formula  case  functional  remark  net Ru GPC at 100 °C [atoms/nm²]  net Ru GPC at 200 °C [atoms/nm²]  net Ru GPC at 300 °C [atoms/nm²]  net Ru GPC at 400 °C [atoms/nm²]
Ru thermal ALD on Ru(0001) with Ru(chd)(CO)3 as the precursor and N2H4 as the co-reactant  doses: 10 Pa for 2 s then 100 Pa for 10 s, with 5 s purges, chd: 1,3-cyclohexadiene  a mean-field microkinetic model on optB88-vdW//rev-vdW-DF2 (worse than guessing on published processes)  this model missed its lab check; the model has no sink for the precursor's carbon, so any that stays limits growth; unlimited, CVD-like growth from an endless supply of gas, with solid C favoured  2.5  1900  88000  120000